First-principles data

PBEsol run on PbZn3SSe3 (Pmm2) finished: volume per atom = 24.7 Å3/atom
PBEsol run on Rb2CoF4 (I4/mmm), spins alternating (101) planes finished: volume per atom = 16.4 Å3/atom
r2SCAN run on Ti6MnCo (I4/mmm), under 6 GPa pressure finished: volume per atom = 14.4 Å3/atom
LDA run on MgZn3S2Se2 (Pmm2) finished: volume per atom = 21.0 Å3/atom